- an extra He atom in amorphous TaN, mean over cells, most stable site half filled in equilibrium with ideal He gas: DFT (r2SCAN) (remark: not checked against measurements; a learned potential made the glass) log10 of the gas pressure in bar at 25 °C 18.4, log10 of the gas pressure in bar at 100 °C 15.9, log10 of the gas pressure in bar at 400 °C 11.4
- an extra O atom in amorphous Ta50Si20N30, mean over cells, most stable site half filled in equilibrium with ideal triplet O2 gas: DFT (r2SCAN) (remark: not checked against measurements; a most stable site has a host atom moved to another place, and a lower one may have been missed; the glass itself settled at a site, which makes this unsure; a site's energy may be too low, if the glass itself settled; a learned potential made the glass) log10 of the gas pressure in bar at 25 °C -117.1, log10 of the gas pressure in bar at 100 °C -91.6, log10 of the gas pressure in bar at 400 °C -46.6
- additional F atom in a-W₆₄B₂₀N₁₆, mean over cells, most stable site half filled in equilibrium with ideal F2 gas: RPBE on rescaled r2SCAN geometries (remark: not checked against measurements; a most stable site has a host atom moved to another place, and a lower one may have been missed; a site's energy may be too low, if the glass itself settled; a cell of the glass isn't fully settled; a learned potential made the glass) log10 of the gas pressure in bar at 25 °C -55.9, log10 of the gas pressure in bar at 100 °C -43.0, log10 of the gas pressure in bar at 400 °C -20.2
- additional He atom in a-Ta₂N, mean over cells, most stable site half filled in equilibrium with ideal He gas: DFT (r2SCAN) (remark: not checked against measurements; a cell of the glass isn't fully settled; a most stable site has a host atom moved to another place, and a lower one may have been missed; a learned potential made the glass) log10 of the gas pressure in bar at 25 °C 27.5, log10 of the gas pressure in bar at 100 °C 23.2, log10 of the gas pressure in bar at 400 °C 15.5
- an extra S atom in amorphous Ta4N5, mean over cells, most stable site half filled in equilibrium with ideal triplet S2 gas: PBEsol on rescaled r2SCAN geometries (remark: not checked against measurements; a most stable site has a host atom moved to another place, and a lower one may have been missed; a site's energy may be too low, if the glass itself settled; a learned potential made the glass) log10 of the gas pressure in bar at 25 °C -65.6, log10 of the gas pressure in bar at 100 °C -50.4, log10 of the gas pressure in bar at 400 °C -23.5